We ran rev-vdW-DF2//r2SCAN+rVV10 on the reaction Cr(acac)2* + Hacac(g) → Cr(acac)3* + H* (on O) at a top Cr atom (originally bonded to 5 O) on bare Cr<sub>2</sub>O<sub>3</sub>(01-12) surface (periodic surface cell, 1.32 nm² in area) (remark: not checked against measurements; a state may be metastable; crowded by its periodic images) and found that its reaction energy of ligand uptake is -0.99 eV. We ran a collision-limit estimate on ωB97M-V//PBE0-D3(BJ) on the gas-phase reaction CoCl2(CO) → CoCl2 + CO (remark: not checked against measurements; a ground state's spin is unsure) and found that its log10 of the upper limit to the high-pressure-limit rate constant (s⁻¹) at 200 °C is 12.6. When EtOH adsorbed on β-Si3N4(0001) with 6.0 F and 6.0 NH per nm² (coverage 0.67 per nm², intact) is calculated with ωB97M-V//r2SCAN+rVV10 (remark: not checked against measurements), the adsorption energy (negative if bound) is -0.58 eV. When P42/nmc tetragonal ZrO<sub>2</sub>, Bi on 6.25% of cation sites, compensating O vacancies on 1.56% of O sites (stress-free, Zr<sub>30</sub>Bi<sub>2</sub>O<sub>63</sub> SQS supercell, one configuration) is calculated with r2SCAN+rVV10, the effective coordination number (ECN) of Bi is 5.9, the average bond distance of Bi to its bonded neighbors is 2.298 Å, the effective coordination number (ECN) of Zr is 6.6, the average bond distance of Zr to its bonded neighbors is 2.150 Å, the effective coordination number (ECN) of O is 3.3 and the average bond distance of O to its bonded neighbors is 2.157 Å. When an ordered substitutional alloy with C occupying 1/16 of the Si sites in Si [Fd-3m, No. 227] (electrically neutral F-43m cell of Si<sub>15</sub>C, tensile test along [111], fully relaxed apart from the imposed strain) is calculated with r²SCAN (remark: the structure may change to another form before the highest stress), the strain energy at 10.6% tensile strain is 111.2 meV per atom, the strain energy at 11.2% tensile strain is 121.8 meV per atom, the strain energy at 12.5% tensile strain is 143.5 meV per atom, the strain energy at 15% tensile strain is 188.8 meV per atom, the strain energy at 17.5% tensile strain is 235.9 meV per atom and the strain energy at 18.8% tensile strain is 259.8 meV per atom. When the gas-phase dissociative ionization e⁻ + ZrCp(NH2) → ZrCp + NH2⁺ + 2 e⁻ is calculated with CCSD(T)//ωB97X-D3(BJ) (remark: not checked against measurements; a ground state's spin is unsure), the thermodynamic threshold energy at 0 K is 15.63 eV. When TiO<sub>2</sub> in the rutile structure with Er on 1 of the Ti sites and H on 1 of the interstitial sites in 8 formula units (stress-free P1 cell, most stable atomic arrangement found, axes from the ideal rutile unit cell (a ≤ b)) is calculated with LDA (remark: not checked against measurements; undoped rutile TiO2 comes out much too soft; includes local shifts around the defects), the average polar displacement of Ti along a is 0.063 Å, the average Ti polar off-centering along b is 0.037 Å, the avg. Ti polar shift ∥ c is 0.009 Å and the P<sub>ionic</sub> from formal oxidation states is 13.2 μC/cm². We ran LDA on wz-GaN:Ca,Hf with 8.33% Ca and 8.33% Hf as percentages of all cation sites ((0001) film, equibiaxial strain -2%, one SQS realization (Ga<sub>40</sub>Ca<sub>4</sub>Hf<sub>4</sub>N<sub>48</sub>), single polarization domain) (remark: not checked against measurements) and found that its piezoelectric stress constant e33 is 0.78 C/m2, its piezoelectric stress constant e31 is -0.62 C/m2, its piezoelectric stress constant e15 is -0.46 C/m2 and its e31,f is -0.90 C/m2. When a C atom (bonded to O and 2 C, and to O of the surface) of intact adsorbed hexafluoroacetylacetone (enol) on bare a-InGaZnO<sub>4</sub> (coverage 0.86 × 10¹⁴ cm⁻²) is calculated with PBEsol ΔSCF on r2SCAN+rVV10 geometries (remark: its lab check passed, but had no case like this; one small patch, and a learned potential made the glass; at best metastable, as a reacted form is lower; a bond of the surface opens), the C 1s BE (vs. E<sub>vac</sub> of the adsorbate-free surface, one-point calibration to experiment) is 294.44 eV. We ran PBE0-D3(BJ) on gaseous Mg(NEt2)2 and found that its μ is 0.00 D, its HOMO level is -5.26 eV, its computed H-L gap is 4.88 eV, its E<sub>ZPE</sub> is 720.4 kJ/mol, its standard entropy S° at 298 K is 525 J/(mol K) and its wavenumber of the strongest IR-active mode in the harmonic approximation is 2925 cm⁻¹. When Si on O's site in alpha-Al2O3 [R-3c] (charge +4, Si relaxed off the site, like an interstitial beside a vacancy, no free-carrier scattering, 1e20 defects/cm³, averaged over directions) is calculated with HSE06 (partly with r2SCAN force constants) + T-matrix and Boltzmann transport (remark: the same calculation in r2SCAN missed its lab check on dopants that give free carriers; the defect's scattering is probably a little low), the lattice thermal conductivity suppression (1 − κ<sub>L</sub>/κ<sub>L</sub>,0) at room temperature is 36 % and the 1/κ<sub>defective</sub> − 1/κ<sub>pristine</sub> at room temperature is 15 m K/kW. We ran transition-state theory on optB88-vdW//r2SCAN+rVV10 on tetrakis(tert-butoxo)hafnium adsorbed on OH-terminated a-WO<sub>3</sub> (4.1 OH/nm²) as a model for tungsten native oxide (1.46 nm² of surface per supercell) (remark: not checked against measurements; one patch of a glass that a learned potential made) and found that its Arrhenius activation energy of molecular desorption at 250 °C is 1.68 eV, its base-10 logarithm of the rate constant for desorption of the intact molecule in s⁻¹ at 150 °C is 0.9, its base-10 logarithm of the rate constant for desorption of the intact molecule in s⁻¹ at 250 °C is 4.7, its base-10 logarithm of the rate constant for desorption of the intact molecule in s⁻¹ at 350 °C is 7.3 and its base-10 logarithm of the rate constant for desorption of the intact molecule in s⁻¹ at 450 °C is 9.2. We ran ωB97M-V//ωB97X-D3(BJ) on gaseous TiF (name: titanium monofluoride) (remark: not checked against measurements) and found that its adiabatic ionisation potential (AIP) is 6.82 eV, its vertical electron affinity is 0.94 eV, its electron affinity (adiabatic) is 0.97 eV and its vertical electron detachment energy of the anion is 0.99 eV. We ran ωB97M-V//ωB97X-D3(BJ) on the capture of a free electron by vapor-phase TeCl(NH<sub>2</sub>) with dissociation to TeCl⁻ + NH<sub>2</sub> (remark: not checked against measurements) and found that its thermodynamic threshold energy at 0 K is 0.03 eV. When a zirconium vacancy in Zr<sub>4</sub>Al<sub>3</sub> [P6/mmm, No. 191] is calculated with PBEsol (remark: the same calculation in r2SCAN missed its lab check on diffusion in compounds), the migration barrier along c is 0.26 eV and the defect formation energy plus migration barrier along the c axis, stoichiometric crystal at 300 °C is 2.51 eV. We ran r2SCAN+rVV10 on wz-AlN:Mg,Ta with 16.7% Mg and 8.33% Ta as percentages of all cation sites ((0001) thin film under +1% biaxial strain, one quasirandom Al<sub>36</sub>Mg<sub>8</sub>Ta<sub>4</sub>N<sub>48</sub> supercell) and found that its effective coordination number (ECN) of N is 3.9 and its average bond distance of N to its bonded neighbors is 1.925 Å. When an O atom (bonded to 1 In, 1 Ga and 2 Zn; 3.90 Å from the defect) at an O vacancy holding one H (charge -1; as H on metal; the missing O was bonded to 1 Ga and 2 Zn; nearest metals Zn at 1.6 Å, Zn at 1.9 Å, Ga at 2.0 Å, Zn at 2.9 Å and Ga at 3.3 Å) in amorphous phase of In-Ga-Zn-O with 1:1:2 cation stoichiometry is calculated with LAK on r2SCAN geometries (remark: such values missed their lab check; a learned potential made the glass; it may ionize in a larger cell; metals trap two of the electrons, and in HSE06 such forms are almost never as stable as charge +1), the ¹⁷O quadrupole coupling C_Q (eQV_zz/h) is 2.53 MHz. We ran HSE06 on r2SCAN geometries on an O atom (bonded to 2 In and 1 Ga at 1.85 to 2.22 Å) in amorphous In-Ga-Zn oxide (In:Ga:Zn = 3:1:2) (defect-free, quenched sample 7) (remark: such values missed their lab check; a learned potential made the glass) and found that its ¹⁷O quadrupole coupling C_Q (eQV_zz/h) is 5.08 MHz. When interstitial H in amorphous In-Ga oxide (In:Ga = 2:1) (180-atom sample no. 6) is calculated with HSE06 (remark: a learned potential made the glass; not checked against measurements; the RPA puts such levels lower in energy), the conduction band minimum minus the (+1/-1) transition level from the lowest formation energy over sites in each charge state (only the hydride included for -1) is -1.04 eV and the E<sub>C</sub> − ε(+1/-1) with each charge state at its lowest-energy site is -0.53 eV. We ran LAK on r2SCAN geometries on an O atom (bonded to 2 Ga and 1 Zn; 3.67 Å from the defect) at interstitial H (charge +1; as a hydroxyl; nearest metals Zn at 2.4 Å, Zn at 2.5 Å, Ga at 2.6 Å, In at 2.7 Å and In at 2.8 Å) in amorphous phase of In-Ga-Zn-O with 4:2:3 cation stoichiometry (remark: such values missed their lab check; a learned potential made the glass) and found that its ¹⁷O quadrupole coupling C_Q (eQV_zz/h) is 3.18 MHz. When an O atom (neighbours In at 2.06 Å (which has 5 O), In at 2.17 Å (5 O), In at 2.23 Å (5 O), In at 2.45 Å (6 O)) in amorphous In2O3 (defect-free, quenched sample 2) is calculated with LAK ΔSCF on r2SCAN geometries (remark: not checked against measurements; a learned potential made the glass), the ΔBE(O 1s) relative to the O mean in the defect-free film is 0.21 eV. We ran transition-state theory on PBEsol with r2SCAN+rVV10's prefactor on a single W adatom on W(110) under 1.5% of biaxial compression (remark: not checked against measurements) and found that its per-path rate constant for hopping in the lowest-barrier direction at 25 °C is 0.00022 s⁻¹, its per-path rate constant for hopping in the lowest-barrier direction at 100 °C is 0.34 s⁻¹, its per-path rate constant for hopping in the lowest-barrier direction at 250 °C is 1500 s⁻¹ and its per-path rate constant for hopping in the lowest-barrier direction at 400 °C is 150000 s⁻¹. We ran HSE06 on interstitial O in amorphous In-Ga-Zn oxide (In:Ga:Zn = 5:1:6) (at a site where it rests at charge 0 as a peroxide ion, with O bonded to Ga at 1.88 Å, Zn at 1.98 Å, and O bonded to Zn at 1.98 Å, Zn at 2.01 Å) (remark: a learned potential made the glass; not checked against measurements, and a related check on crystals missed; the RPA puts such levels lower in energy; one site in one model; includes a lasting rearrangement of the glass) and found that its (2-/0) transition level below the conduction band is 0.65 eV. When the reaction O-[C6H11]* + HfCl4 → O-HfCl3* + [C6H11]Cl at a full inhibitor layer of 3-hexyne (bound by hexyne + H* → C6H11*; 2.8 per nm²) on Cu2O(100) with 5.6 bridging OH per nm² (a model of copper's native oxide) (1.43 nm² cell) is calculated with r2SCAN+rVV10 (remark: an unconfirmed saddle), the d<sub>TS</sub>(C–Cl), reacting atoms is 1.72 Å. We ran r2SCAN+rVV10//rev-vdW-DF2 on the reaction Rh(Me-amd)(CO)2* + O* → Rh(CO)2* + CH3NC(CH3)(O)NCH3* on Rh(111) (Me-amd: N,N'-dimethylacetamidinate) (remark: the same calculation in rev-vdW-DF2 missed its lab check; only an estimate, as no saddle converged; the slab's lower magnetic state isn't used) and found that its E<sub>a</sub> relative to separately adsorbed reactants is 1.96 eV. We ran PBEsol + a Boltzmann size-effect model on Au<sub>3</sub>Cd [Pm-3m, No. 221] (Fuchs–Sondheimer p = 0, no grain-boundary scattering, averaged over orientations) (remark: not checked against measurements; its bulk resistivity comes from a calculation that missed its lab check) and found that its thin-film resistivity at 295 K and 5 nm thickness is 13.7 micro-ohm cm, its thin-film resistivity at 295 K and 10 nm thickness is 9.85 micro-ohm cm, its thin-film resistivity at 295 K and 20 nm thickness is 7.73 micro-ohm cm and its thin-film resistivity at 295 K and 50 nm thickness is 6.42 micro-ohm cm. When the gas-phase oxidative addition Rh(Me-amd)(CO)2 + HCl → RhH(Me-amd)Cl(CO)2 (Me-amd: N,N'-dimethylacetamidinate) is calculated with ωB97M-V//ωB97X-D3(BJ), the quantum tunnelling correction factor at 100 °C from the Eckart model for the highest transition state is 1.4, the quantum tunnelling correction factor at 200 °C from the Eckart model for the highest transition state is 1.2, the quantum tunnelling correction factor at 300 °C from the Eckart model for the highest transition state is 1.1 and the quantum tunnelling correction factor at 400 °C from the Eckart model for the highest transition state is 1.1. We ran r2SCAN+rVV10 with HSE06 band edges on copper at the indium position in In<sub>3</sub>AlAs<sub>4</sub> [P-43m, No. 215] (ordered phase of the alloy) (remark: spin-orbit coupling matters here, and is left out; less sure for a partly filled d or f shell; this method missed its lab check) and found that its (2-/-) double acceptor level above the valence band is 0.72 eV and its (2-/-) double acceptor level below the conduction band is 0.31 eV. We ran CCSD(T)//ωB97X-D3(BJ) on gaseous C2F5Cl (name: chloropentafluoroethane) (remark: not checked against measurements; spin-contaminated) and found that its vertical detachment energy of the anion (strongly elongated geometry) is 3.10 eV. We ran rev-vdW-DF2 on CH3C(CH3)C(CH3)CH3 adsorbed on Ru(10-15) (remark: this method missed its lab check) and found that its adsorption energy E<sub>ads</sub> (negative = bound) is -1.94 eV and its E<sub>form</sub> using CH<sub>4</sub> gas and H<sub>2</sub> gas as references is 2.54 eV. We ran optB88-vdW//rev-vdW-DF2 on TiNI adsorbed on N/Ti-terminated TiN(100) (remark: the same calculation in rev-vdW-DF2 missed its lab check) and found that its formation energy taking Ti(s), HI(g), NH<sub>3</sub>(g) and H<sub>2</sub>(g) as the reference states is -2.07 eV. When an O atom (bonded to 3 In; 2.73 Å from the defect) at interstitial H (charge -1; as H on metal; nearest metals Zn at 1.7 Å, In at 2.1 Å, Ga at 2.2 Å, In at 3.2 Å and In at 3.7 Å) in amorphous phase of In-Ga-Zn-O with 4:1:1 cation stoichiometry is calculated with LAK on r2SCAN geometries (remark: such values missed their lab check; a learned potential made the glass; usually not the lowest form at this charge; includes a lasting rearrangement of the glass), the ¹⁷O quadrupole coupling C_Q (eQV_zz/h) is 5.54 MHz.